Calculated properties

Crystal, Space group, Method, Formation energy [eV/atom]
InAl3N3As, Pm, DFT (r2SCAN), -0.85